Calculations on antisite sulfur on the boron sublattice (S_B) in CaB4S7 (Pmn21, #31) (on the 4b lattice site at 0.12, 0.67, 0.37) with r²SCAN with HSE06 band edges (remark: further charges may be stable) yield a (0/-1) CTL above the VBM of 1.65 eV, a (0/-1) CTL below the CBM of 2.13 eV, a (-1/-3) CTL above the VBM of 2.96 eV and a (-1/-3) CTL below the CBM of 0.81 eV.